{"compound": "bare Mo(110)", "system": "surface Mo atom (bonded to 10 Mo, and to Cl of the adsorbate; level with the adsorbate-free surface's top heavy atom; one of 4 alike) beside the adsorbed product of the step BCl3 → BCl2* + Cl*, coverage 0.89 per nm²", "method": "PBEsol ΔSCF on r2SCAN+rVV10 geometries", "remark": "its lab check passed, but had no case like this; the product may have lower forms", "binding energy of the Mo 3d5/2 photoemission line (zero at the Fermi level, calibrated using one measured line) [eV]": 227.73, "Mo 3d5/2 relative binding energy (substrate line set to zero) [eV]": -0.16}
{"compound": "CH₃OH(ads) on Ru(0001) precovered with cyclopentadienyl (Cp) groups at 1.9 per nm²", "system": "A = 1.59 nm²", "method": "RPBE//rev-vdW-DF2", "remark": "the same calculation in rev-vdW-DF2 missed its lab check on clean surfaces; the clean surface's cell may differ in width", "change in E_ads with respect to the pristine surface (positive = less strongly bound) [eV]": 0.36}
{"compound": "amorphous SiO₂ with 4.1×10¹⁴ OH/cm²", "system": "reaction O-H* + SiHMe(OEt)2 → O-SiHMe(OEt)* + EtOH (first ligand exchange), surface supercell of 1.45 nm²", "method": "HSE06-D3(BJ)//r2SCAN+rVV10", "remark": "not checked against measurements; one patch of a glass that a learned potential made", "pre-reaction adsorption energy, negative when bound [eV]": -1.38, "reaction energy ΔE, separated reactants → separated products [eV]": -0.81, "reaction energy at the most stable site found, from separated reactants to separated products [eV]": -0.97, "pre-desorption reaction energy, from separated reactants to adsorbed products [eV]": -1.35, "desorption energy of the gaseous product [eV]": 0.54}
{"compound": "Tl_i in CDO (SiCOH), CH3/Si = 2/3", "system": "cell average, taking the minimum-energy configuration from each cell", "method": "r2SCAN", "remark": "not checked against measurements; the glass is a bond-switching model; charge or spin leaves the guest in some cells; inside a band", "(+2/+1) CTL above the VBM [eV]": -1.14}
{"compound": "Hf substituting for Ga at the 180° domain wall on (21-30) in wurtzite GaN", "system": "IDB* structure, kink-kink separation 2.5 cells, kink-mediated wall motion using the existing kinks, defect charge state q = +1, areal density 1/(87 Å²) on the wall", "method": "PBEsol on r2SCAN+rVV10 geometries", "remark": "not checked against measurements; uncorrected for its images' field, which can attract the wall", "activation energy for the domain wall to step through the defect (easier direction) [eV]": 0.770, "barrier to the wall stepping through the defect in the less favourable direction [eV]": 0.774, "overall migration barrier of the domain wall past the defect in the easier direction [eV]": 1.220, "Ea for domain-wall motion past the defect (overall, hard direction) [eV]": 1.243}
{"compound": "the (100) twin boundary in β-Ga2O3", "method": "r2SCAN", "closest Ga-Ga contact distance [Å]": 3.04, "minimum Ga-O distance [Å]": 1.83, "closest O-O contact distance [Å]": 2.61}
{"compound": "Ce-substituted Pca2₁ ZrO₂, 6.25% of cation sites", "system": "fully relaxed (zero stress), one Zr₃₀Ce₂O₆₄ SQS realization, single ferroelectric domain, Voigt axes 1 ∥ long lattice vector and 3 ∥ P counted from fluorite", "method": "r2SCAN", "remark": "not checked against measurements", "piezoelectric coefficient e33 [C/m2]": -1.57, "piezoelectric coefficient e31 [C/m2]": -1.90, "piezoelectric coefficient e32 [C/m2]": -1.91, "piezoelectric coefficient e15 [C/m2]": -0.27, "piezoelectric coefficient e24 [C/m2]": 0.73}
{"compound": "protonolysis reaction HfCl₄(g) + CH₃OH(g) → Hf(CH₃O)Cl₃(g) + HCl(g)", "method": "ωB97X-D3(BJ)", "molar reaction entropy ΔrS at T = 298 K and p = 1 bar [J/(mol K)]": -2.3, "reaction zero-point energy change ΔE_ZPE [kJ/mol]": -10.5}
{"compound": "amorphous 4:2:3 indium-gallium-zinc oxide", "system": "O atom (neighbours In at 2.12 Å (which has 5 O), In at 2.16 Å (4 O), In at 2.22 Å (6 O), In at 2.47 Å (6 O); 2.79 Å from the defect) at an O vacancy (charge +1; the missing O was bonded to 3 In and 1 Zn; nearest metals Zn at 2.0 Å, In at 2.1 Å, In at 2.6 Å, In at 3.1 Å and Zn at 3.6 Å)", "method": "r2SCAN", "remark": "a learned potential made the glass; it may ionize in a larger cell; this form is never the stable one in HSE06", "s-channel spin population in the atom's projector augmented-wave sphere [electrons]": 0.012, "l = 1 projected spin population in the atom's PAW augmentation sphere [electrons]": 0.061}
{"compound": "isolated Li⁰–Si⁰ atom pair", "system": "spin treatment: unrestricted, state: lowest found", "method": "scalar-relativistic r2SCAN", "number of unpaired electrons (nα − nβ) at r = 0.05 Å": 1, "number of unpaired electrons (nα − nβ) at r = 0.07 Å": 1, "number of unpaired electrons (nα − nβ) at r = 0.1 Å": 1, "number of unpaired electrons (nα − nβ) at r = 0.125 Å": 1, "number of unpaired electrons (nα − nβ) at r = 0.15 Å": 1, "number of unpaired electrons (nα − nβ) at r = 0.2 Å": 1}
{"compound": "gas-phase reaction RuO4 + Si(OH)3(Si(OH)3) → RuO2(OSi(OH)3)2", "system": "second reactant: a molecular model of an oxygen vacancy, which is an Si-Si bond; surface modeled: silica", "method": "ωB97M-V on a saddle from the learned potential OrbMol-v2", "remark": "not checked against measurements; DFT didn't confirm this saddle", "singlet transition-state energy without ZPE relative to the free reactants [kJ/mol]": 2.1}
{"compound": "one Nb atom on free-standing monolayer h-BN with a four-atom hole (one N and its three neighbours) whose 6 rim atoms are replaced by O", "method": "RPBE on r2SCAN+rVV10 geometries", "remark": "the same calculation in r2SCAN+rVV10 missed its lab check", "Eb at the lowest-energy site, relative to the free atom (positive = bound) [eV]": 0.26, "energy at the most stable site relative to an adatom on the pristine sheet [eV]": 0.20}
{"compound": "splitting of a free BFBr₂ molecule into neutral BFBr and Br fragments", "method": "B2GP-PLYP-D3(BJ)//ωB97X-D3(BJ)", "remark": "not checked against measurements", "ΔE_diss(0 K) [eV]": 4.24}
{"compound": "CH3OH adsorbed on Rh(211)", "method": "detailed balance with unit sticking on optB88-vdW//rev-vdW-DF2", "remark": "the same calculation in rev-vdW-DF2 missed its lab check on binding energies", "log10 of the thermal desorption rate constant k_des in s⁻¹ at 200 °C": 7.4, "log10 of the thermal desorption rate constant k_des in s⁻¹ at 300 °C": 8.8, "log10 of the thermal desorption rate constant k_des in s⁻¹ at 400 °C": 9.8}
{"compound": "monoclinic (P21/c) HfO2", "system": "clamped to the polar phase's (001) plane at +3% biaxial strain, in its own lowest orientation", "method": "r2SCAN+rVV10", "Q_Bader(Hf), mean [e]": 2.73, "Q_Bader(O), mean [e]": -1.36}
{"compound": "ZrCl", "space_group": "R-3m", "system": "relaxed using the r2SCAN functional", "method": "r2SCAN + Boltzmann transport with a constant relaxation time", "remark": "this method missed its lab check on Hall coefficients for a constant mean free path; without dispersion, so weakly bound layers or chains may lie too far apart; the lattice has imaginary phonons at 295 K in one or more functionals; the mean Hall coefficient's sign depends on the scattering that is assumed; so anisotropic that a polycrystal's value can lie far from the mean; numerically unsure, as it hardly conducts in one direction", "295 K ordinary Hall coeff. (low field, B along a, − for electrons, + for holes) [×10⁻¹⁰ m³/C]": -73.5, "RH (ordinary, B → 0, B ∥ c, T = 295 K, negative if electron-like) [×10⁻¹⁰ m³/C]": 48.5, "ordinary Hall coefficient R0 in the weak-field limit at 295 K, averaged over directions (negative for electron-like carriers) [×10⁻¹⁰ m³/C]": -32.8}